crystal & symmetry & method & remark & formation enthalpy [eV per atom] \\
\hline
CaBiO$_{3}$ & #14 & LDA & doubtful: it includes the strain energy of another functional's geometry & -2.2 \\
La$_{2}$Y$_{3}$ & #166 & BEEF-vdW & - & 0.0 \\
HfTiVS$_{4}$Te$_{2}$ & #8 & PET-OMat-S (machine-learned potential) & doubtful: it includes the strain energy of another functional's geometry & -1.0 \\
Pd$_{5}$Sn & #67 & PET-OMat-S (machine-learned potential) & - & -0.4 \\
Au2Ag & Pnma & r2SCAN+SOC & - & -0.1 \\
VFe$_{2}$S$_{4}$ & #6 & revTPSS & doubtful: it includes the strain energy of another functional's geometry & -0.6 \\
In3Se2 & Fdd2 & r2SCAN & doubtful: it includes the strain energy of another functional's geometry & -0.4 \\
Cd$_{3}$Zn$_{2}$SeTe$_{4}$ & #160 & OFR2 & doubtful: it includes the strain energy of another functional's geometry & -0.5 \\
PdZrWSe$_{6}$ & #8 & rVV10 & - & -0.6 \\
Y$_{6}$Si$_{2}$CI$_{6}$ & #12 & HSE06+D3(BJ) & doubtful: it includes the strain energy of another functional's geometry & -1.5 \\
SrMgZnCuSi$_{2}$ & #12 & GAM & doubtful: it includes the strain energy of another functional's geometry & 0.0 \\
ordered HfS$_{0.5}$Te$_{1.5}$ & #12 & r2SCAN+D3(BJ) & - & -1.2 \\